DFT results

## HCHO* dissociation to HCO* + H* on F/Mo(110) with 10.7 F atoms/nm², lateral cell area: 1.12 nm²
optB88-vdW//rev-vdW-DF2 results
remark: the same calculation in rev-vdW-DF2 missed its lab check on clean surfaces' barriers; the layer rearranges into a higher form than its reference, and a lower one may exist; the layer has a lower arrangement that the search missed
activation barrier from the adsorbed reactant: 0.49 eV
reverse activation barrier from the separately adsorbed products: 0.95 eV

## reaction Ir(cod)(Cp)* → Ir(cyclo[CCH2CH2CHCHCH2CH2CH])(Cp)* + H* on Ir(211) precovered with 7.7 O per nm², 1.82 nm² cell, cod: 1,5-cyclooctadiene
r²SCAN+rVV10//rev-vdW-DF2 results
remark: the same calculation in rev-vdW-DF2 missed its lab check on clean surfaces' barriers; the barrier may be too high, as the path starts above the reactants' lowest state; the barrier may be too low, as DFT didn't follow the whole path; DFT didn't follow the whole path
activation barrier from the adsorbed reactant: 1.33 eV

## reaction Ru(cymene)(chd)* → Ru(cymene)* + chd* on Ru(10-15) precovered with 5.9 O per nm², 1.69 nm² cell, chd: 1,3-cyclohexadiene, cymene: p-cymene
optB88-vdW//rev-vdW-DF2 results
remark: the same calculation in rev-vdW-DF2 missed its lab check on clean surfaces' barriers; the layer rearranges into a higher form than its reference, and a lower one may exist; an adsorbate's ring lies on the surface, and has nearly left its metal; an adsorbed state may be short-lived; it may split as it lands; the barrier may be far too high, as the path may not begin at the reactant's lowest pose; the search may have missed a lower arrangement of the layer
activation barrier from the adsorbed reactant: 0.53 eV

## loss of one N atom from adsorbed NHN to the Rh(100) surface, leaving NH* and N*
rev-vdW-DF2 results
remark: this method missed its lab check
activation barrier from the adsorbed reactant: 0.83 eV

## reaction AlH(Me-amd)* → AlH* + Me-amd* on Al/Cu-terminated θ-CuAl2(101), Me-amd: N,N'-dimethylacetamidinate
r²SCAN+rVV10//rev-vdW-DF2 results
remark: the same calculation in rev-vdW-DF2 missed its lab check
activation barrier from the adsorbed reactant: 0.85 eV

## reaction Ru(acac)2(CO)2* → Ru(acac)2(CO)* + CO* on Al-terminated RuAl(100) precovered with 4.3 C2H5 per nm², 1.61 nm² cell, acac: acetylacetonate
RPBE//rev-vdW-DF2 results
remark: the reactant is unbound in this method, so this means little
activation barrier from the adsorbed reactant: 2.31 eV

## reaction Al(EtCp)Cl2* → AlCl2* + (EtCp)* on Al-terminated NiAl(100)
rev-vdW-DF2 results
remark: this method missed its lab check; an adsorbate's ring lies on the surface, and has nearly left its metal
activation barrier from the adsorbed reactant: 0.04 eV

## reaction Co(iPr-dad)2* → Co(CH3CH(CH3)NCHCNCH(CH3)CH3)(iPr-dad)* + H* on Si-terminated CoSi2(111) precovered with 5.4 Cl per nm², 1.49 nm² cell, iPr-dad: 1,4-diisopropyl-1,4-diazabutadiene
r²SCAN+rVV10//rev-vdW-DF2 results
remark: the same calculation in rev-vdW-DF2 missed its lab check on clean surfaces' barriers; the barrier may be too high, as the path starts above the reactants' lowest state
activation barrier from the adsorbed reactant: 0.77 eV
energy of the transition state less that on the clean surface, both relative to the gas: -0.11 eV